First-principles data

hafnium tungsten nitride HfWN2 in P-6
functional: LAK
DOS within ~0.4 eV of EF: 0.145 states/eV per atom

A15 Nb3Sn in Pm-3n, Co substituting for Sn, 1 in 8
functional: r2SCAN
DOS within ~0.4 eV of EF: 1.073 states/eV per atom

Co3NiAu2Cu2N2 in Fmmm
functional: LDA
DOS within ~0.4 eV of EF: 0.881 states/eV per atom
spin polarization near the Fermi level: -46.63 %
largest on-site spin moment: 1.056 Bohr magnetons

strontium gold indium germanide Sr3AuIn3Ge2 in P31m, neutral Sr vacancy (V_{Sr}), 27-atom simulation cell
functional: r2SCAN
DOS within ~0.4 eV of EF: 0.346 states/eV per atom

Y-Au-Bi compound YAuBi2 in P4/mmm
functional: HISS
DOS within ~0.4 eV of EF: 0.392 states/eV per atom

Sr-Mg-Ga compound SrMg6Ga2 in P4/mmm, neutral Sr vacancy (V_{Sr}), 36-atom simulation cell
functional: LDA
DOS within ~0.4 eV of EF: 0.439 states/eV per atom

D022 Al3Nb, Pd dopant on an Al site (Pd_{Al}) (site 1 of 2), 1 in every 27 substituted
functional: r2SCAN
DOS within ~0.4 eV of EF: 0.316 states/eV per atom

La-Ir compound La3Ir2 in R-3
functional: MS0
DOS within ~0.4 eV of EF: 0.759 states/eV per atom